Within PBEsol, an In(Si) center (site 2 of 2) in ordered Si0.5Ge0.5 [#24] (1/16 substitution) is found to have a ΔE_sub of 0.89 eV.

Within LDA, the (11-20) face of ordered Ga0.5Al0.5P0.75As0.25 [#160] (film 5.9 angstroms in thickness) is found to have a calculated band-gap energy of 0.44 eV.

The (010) face of ordered Sc0.8Al0.2N [#71] (film 4.4 angstroms in thickness) was studied in HSEsol, where its calculated lowest direct band-gap energy E_dir equals 1.839 eV.

An ultrathin sheet of Tl2O [#166] (1L) was studied in r2SCAN+D3(BJ), where its energy of cleavage equals 0.34 J m-2.

The (110) surface of Cu [Fm-3m] (5.0 Å film) was studied in revPBE (remark: doubtful), where its N(E) within ~0.2 eV of E_F equals 0.404 states/eV per atom.

RuCoSi4 [C2/m] was studied in PBEsol, where its ΔE_f equals -0.51 eV per atom.

Within SevenNet-l3i5 (machine-learned potential), baddeleyite-type NbNO is found to have a ΔE_f of -1.65 eV per atom.

A neutral Si(Sn) center in SnSi5C6 [#156] (cell size N_atoms = 48) was studied in PBEsol, where its calculated max. energy gap near E_F equals 1.166 eV and its calculated E_gap (HOMO-LUMO) equals 1.166 eV.

Within LDA, LiInW2O6 [#225] is found to have a N(E) within ~0.4 eV of E_F of 0.227 states/eV per atom.

The (010) face of CoAgCu [#11] (film 5.4 angstroms in thickness) was studied in PBE, where its WF equals 4.26 eV.

The (001) face of MgO (film 4.2 angstroms in thickness) was studied in LDA, where its average distance from each atom to its closest neighbor equals 2.082 angstrom, its distance between the top and bottom atomic planes of the slab equals 2.136 angstrom and its minimum interatomic distance equals 2.082 angstrom.

TiTaSi2 [#187] was studied in PBEsol, where its a-axis length equals 2.907 angstrom, its c-axis lattice parameter equals 8.265 angstrom, its mass per unit volume equals 7.823 g cm⁻³, its average distance from each atom to its closest neighbor equals 2.648 angstrom and its minimum interatomic distance equals 2.633 angstrom.

Within PBEsol, an ultrathin sheet of TiSTe (remark: doubtful) is found to have a WF of 5.10 eV.

A sheet of HfTaSe4 [P2/m] (1 layer) was studied in r2SCAN+D3(BJ)-ATM, where its energy of cleavage equals 0.32 J m-2.

Within HSEsol, a (010)-cut slab of CaF2 (approximately 7 Å thick, with H on the outermost F sites) is found to have an electron affinity χ of 0.94 eV.

GeSb2Se2Te2 [R-3m] was studied in MACE-MPA-0 (machine-learned potential), where its VRH shear modulus G equals 11.37 GPa, its Young's modulus E in the Hill approximation equals 31.40 GPa, its elastic stiffness coefficient c11 equals 63.98 GPa, its elastic stiffness coefficient c12 equals 30.57 GPa, its elastic stiffness coefficient c13 equals 37.92 GPa and its elastic stiffness coefficient c33 equals 56.00 GPa.

Within HSE06, the (110) face of pyrite-type ZnSe2 (film 6.7 angstroms in thickness) is found to have an ionization potential (IP) of 5.64 eV.

A neutral V(Be) center (site 1 of 3) in Be12Pt [#139] (cell size N_atoms = 52) was studied in PW91, where its N(E) within ~0.4 eV of E_F equals 0.147 states/eV per atom.

A Sb(Sn) center (14-fold site) in Ni4AgCuSn2 [#123] (25% Sb-doped) was studied in AM05, where its N(E) within ~0.4 eV of E_F equals 0.593 states/eV per atom.

Within LDA, the (311) face of PdAl2 [#225] (film 5.3 angstroms in thickness) (remark: doubtful: it includes the strain energy of another functional's geometry) is found to have a γ_surf of 1.78 J m-2.

A Sb(Mo) center in TaMoS2Te2 [#187] (1/4 substitution) was studied in rev-vdW-DF2 (remark: doubtful), where its N(E) within ~0.4 eV of E_F equals 0.575 states/eV per atom.

Within r2SCAN+rVV10, a neutral N(i) center in ZnZr2 [#139] (cell size N_atoms = 27) is found to have a N(E) within ~0.4 eV of E_F of 0.818 states/eV per atom.

The (100) face of Li3SbO4 [#139] (film 10.4 angstroms in thickness) was studied in LDA, where its electron affinity χ equals 4.51 eV.

Within MACE-MPA-0 (machine-learned potential), a neutral V(Pb) center (site 3 of 5) in Pb5CdS5Te [#1] (vs. pure elements, 24 atoms/cell) is found to have an energy of formation of 2.00 eV.